First-principles data

At the ωB97M-V//ωB97X-D3(BJ) level, gaseous Rh(NH3) (name: amminerhodium) (remark: more diffuse functions might bind the anion more; the ion is at best metastable) shows a rhodium 5s content of the orbital containing the added electron in the relaxed negative ion of 69 %, a rhodium 4d content of the orbital containing the added electron in the relaxed negative ion of 11 %, a nitrogen 2s content of the orbital containing the added electron in the relaxed negative ion of 4 %, a fraction of the relaxed anion's excess-electron orbital outside the occupied free-atom shells of 12 % and an RMS orbital radius of the additional electron in the relaxed negative ion of 3.1 angstrom.